DFT results

- ordered W₀.₅Mo₀.₅SSe (P3m1, no. 156), +1% biaxial strain in the (0001) plane: r2SCAN+rVV10 mean atomic volume 19.6 Å³ per atom
- TiWN₂ (R3̄m, no. 166), at 6 GPa: DFT (PBE) mean atomic volume 9.7 Å³ per atom
- wurtzite zinc monoselenide: DFT (PBE) wavenumber of the lowest-lying optical phonon at the Brillouin zone centre (negative if imaginary) 50.84 cm-1
- SnSi₅C₆ (P3m1, no. 156): HSE06@PBE theoretical bandgap 1.58 eV